First-principles data

According to LDA, the (110) surface of LiAlSe2 (I-42d) (8.3 Å film) has an electron affinity of 3.51 eV.